Computed values

Hf6GaP2 (space group P-62m), (10-10) surface, 6.2 Å film by PBEsol => surface energy 2.06 J m⁻²